Calculated properties

Task: estimate the GGA-PBEsol result for Na substituting for Ta in Ta [Im-3m] (1 in 32).
Answer: density of states within about 0.4 eV of the Fermi level 1.259 states/eV per atom